Simulation summary

Sc6IrCo5 (space group No. 65); GGA-PBEsol; volume: 14.8 Å³/atom
Ca2LaInSe2S2 (space group No. 10); r2SCAN0; energy of mixing from Ca2LaInSe4 and Ca2LaInS4 in the P2/m structure: 7.922 meV/atom
Mn2Fe3Al3 (space group No. 71), (010) surface, film thickness 3.9 Å; GGA-PBEsol (remark: doubtful); theoretical band gap: 0.00 eV
Hf6C5 (space group R-3m), neutral C vacancy (5-fold site), 33-atom cell; GGA-PBEsol; density of states within about 0.4 eV of the Fermi level: 0.383 states/eV per atom
Pd12In3Sn (space group No. 123), neutral Vac_{Pd} center (site 5 of 5), pure-element reservoirs, 32-atom supercell; r2SCAN+SOC (remark: doubtful: it includes the strain energy of another functional's geometry); formation energy: 1.06 eV
CuIn2 (space group No. 225); PET-MAD-S 1.6 (machine-learned potential); bulk modulus: 63 GPa
Au2SnBi (space group No. 59); GGA-PBEsol; volume: 23.8 Å³/atom
ordered GaP0.2Sb0.8 (space group No. 44), (100) surface, film thickness 8.5 Å; GGA-PBEsol; electron affinity: 4.01 eV
PbBiO2Cl (space group P21/m), As substituting for Bi, 1 in 8; mBEEF (remark: doubtful: it includes the strain energy of another functional's geometry); substitution energy: 0.31 eV
CoPdNi2 (space group No. 160), (11-20) surface, film thickness 6.4 Å; r²SCAN; surface energy: 2.00 J/m2
Ca3Mg2In3 (space group No. 71), (010) surface, film thickness 9.8 Å; HSE12s; density of states within about 0.2 eV of the Fermi level: 0.421 states/eV per atom
GeP (space group No. 160), freestanding sheet, layer count 4; BEEF-vdW (remark: doubtful); ionization potential: 5.09 eV
BaCoSi (space group No. 129), (100) surface, film thickness 3.9 Å; PBEsol+DMFT; largest lasting moment of a d shell in the paramagnet: 0.093 μB; largest instantaneous moment of a d shell: 1.320 μB; mass enhancement of the quasiparticles: 1.108
RhAu2Zn3 (space group P4/mmm), (110) surface, 4.3 Å film; GAM (remark: doubtful); density of states within about 0.2 eV of the Fermi level: 0.540 states/eV per atom
Li2SeI6 (space group R-3), sheet, 2 layers; HISS+SOC; theoretical band gap: 2.47 eV
MoVS3Se, freestanding sheet; r2SCAN+SOC; density of states within about 0.4 eV of the Fermi level: 0.529 states/eV per atom
Ra2AuO3, (001) film, about 13 Å thick (on the ordered crystal's own axes), with Sr for the outermost Ra; TM; work function: 2.11 eV
Sc8C3Se3O (space group No. 166), neutral N_{i} center, supercell of 30 atoms; BEEF-vdW; density of states within about 0.4 eV of the Fermi level: 0.305 states/eV per atom
Ni8PtSi3 (space group No. 1), two dopants in close proximity; GGA-PBEsol; density of states within about 0.4 eV of the Fermi level: 0.713 states/eV per atom
La2AlSi (space group No. 38), (010) surface, film thickness 6.7 Å; r²SCAN; density of states within about 0.2 eV of the Fermi level: 1.221 states/eV per atom
La4Cd2Zn2Sb3PO4 (space group No. 42); GGA-PBEsol; formation energy: -1.78 eV/atom
LaLuS3 (space group No. 62); GGA-PBEsol; hole mass (harmonic mean over directions): 0.466 m_e
Cu3N (space group Pm-3m), F substituting for N, 1 in 8; r2SCAN+rVV10; substitution energy: -1.88 eV
MgSiO3 post-perovskite (space group No. 63), Ga_{Si} center, 1 out of 6; r²SCAN; net spin moment of the cell: 1 μB; largest spin moment on one atom: 0.106 μB